At the r²SCAN+rVV10 level, BrI$_{2}$Rh (C2/m, monoclinic) shows an electrons per atom (filled shells, Rh 4d) of 8.0, a band centre from the valence band top (filled shells, Rh 4d) of -2.40 eV, an electrons per atom (filled shells, I 5p) of 5.0, a band centre from the valence band top (filled shells, I 5p) of -2.59 eV, an electrons per atom (filled shells, Br 4p) of 5.3 and a band centre from the valence band top (filled shells, Br 4p) of -3.04 eV. At the r2SCAN meta-GGA level, Cu3V4S8 (Cm) shows an electrons per atom (filled shells, Cu 3d) of 9.6, a band centre from the Fermi level (filled shells, Cu 3d) of -2.51 eV, an electrons per atom (filled shells, V 3d) of 3.7, a band centre from the Fermi level (filled shells, V 3d) of -2.26 eV, an electrons per atom (filled shells, S 3p) of 4.7 and a band centre from the Fermi level (filled shells, S 3p) of -3.91 eV. At the r2SCAN meta-GGA level, CIn$_{2}$NNb$_{4}$ (P$\bar{3}$m1, trigonal) shows an electrons per atom (filled shells, C 2p) of 3.1, a band centre from the Fermi level (filled shells, C 2p) of -4.72 eV, an electrons per atom (filled shells, N 2p) of 3.9 and a band centre from the Fermi level (filled shells, N 2p) of -6.69 eV. According to r2SCAN meta-GGA, Ca$_{4}$N$_{12}$P$_{6}$S (I$\bar{4}$3m, cubic) has an electrons per atom (filled shells, P 3p) of 1.4, a band centre from the valence band top (filled shells, P 3p) of -7.01 eV, an electrons per atom (filled shells, N 2p) of 4.5, a band centre from the valence band top (filled shells, N 2p) of -3.24 eV, an electrons per atom (filled shells, S 3p) of 5.4 and a band centre from the valence band top (filled shells, S 3p) of -0.81 eV. At the r2SCAN meta-GGA level, Si$_{4}$W$_{3}$Zr$_{2}$ (Pnma, orthorhombic) shows an electrons per atom (filled shells, Zr 4d) of 3.2, a band centre from the Fermi level (filled shells, Zr 4d) of -3.12 eV, an electrons per atom (filled shells, W 5d) of 5.3, a band centre from the Fermi level (filled shells, W 5d) of -3.24 eV, an electrons per atom (filled shells, Si 3p) of 2.8 and a band centre from the Fermi level (filled shells, Si 3p) of -4.48 eV. According to r2SCAN meta-GGA, TaPtGa (P63/mmc) has an electrons per atom (filled shells, Ta 5d) of 3.9, a band centre from the Fermi level (filled shells, Ta 5d) of -2.97 eV, an electrons per atom (filled shells, Pt 5d) of 8.8, a band centre from the Fermi level (filled shells, Pt 5d) of -4.43 eV, an electrons per atom (filled shells, Ga 4s) of 1.1 and a band centre from the Fermi level (filled shells, Ga 4s) of -7.93 eV. According to r²SCAN+rVV10, C$_{8}$H$_{8}$O$_{14}$P$_{2}$Sn$_{4}$ (P2$_{1}$/c, monoclinic) has an electrons per atom (filled shells, C 2p) of 2.5, a band centre from the valence band top (filled shells, C 2p) of -5.66 eV, an electrons per atom (filled shells, P 3p) of 1.3, a band centre from the valence band top (filled shells, P 3p) of -5.90 eV, an electrons per atom (filled shells, O 2p) of 4.8 and a band centre from the valence band top (filled shells, O 2p) of -4.01 eV. According to r2SCAN meta-GGA, Fe$_{2}$GaW (Fm$\bar{3}$m, cubic) has an electrons per atom (filled shells, Ga 4p) of 2.7 and a band centre from the Fermi level (filled shells, Ga 4p) of -4.28 eV. At the r2SCAN meta-GGA level, Ca4PtAu2 (R-3m) shows an electrons per atom (filled shells, Pt 5d) of 9.5, a band centre from the Fermi level (filled shells, Pt 5d) of -2.86 eV, an electrons per atom (filled shells, Au 5d) of 9.9 and a band centre from the Fermi level (filled shells, Au 5d) of -4.97 eV. According to r2SCAN meta-GGA, Ag$_{2}$O$_{8}$Rh$_{3}$ (C2/m, monoclinic) has an electrons per atom (filled shells, Ag 4d) of 9.6, a band centre from the Fermi level (filled shells, Ag 4d) of -2.62 eV, an electrons per atom (filled shells, Rh 4d) of 6.9, a band centre from the Fermi level (filled shells, Rh 4d) of -3.49 eV, an electrons per atom (filled shells, O 2p) of 4.8 and a band centre from the Fermi level (filled shells, O 2p) of -4.04 eV. At the r²SCAN+rVV10 level, BiIn$_{2}$NiS$_{6}$ (P2$_{1}$/m, monoclinic) shows an electrons per atom (filled shells, Bi 6s) of 1.9, a band centre from the valence band top (filled shells, Bi 6s) of -10.08 eV, an electrons per atom (filled shells, Bi 6p) of 2.2, an electrons per atom (filled shells, Ni 3d) of 8.5, a band centre from the valence band top (filled shells, Ni 3d) of -2.36 eV and an electrons per atom (filled shells, In 5s) of 0.9. At the r2SCAN meta-GGA level, inverse Heusler AlCoFe$_{2}$ shows an electrons per atom (filled shells, Fe 3d) of 6.8, a band centre from the Fermi level (filled shells, Fe 3d) of -2.56 eV, an electrons per atom (filled shells, Co 3d) of 7.9, a band centre from the Fermi level (filled shells, Co 3d) of -2.33 eV, an electrons per atom (filled shells, Al 3p) of 2.7 and a band centre from the Fermi level (filled shells, Al 3p) of -3.76 eV.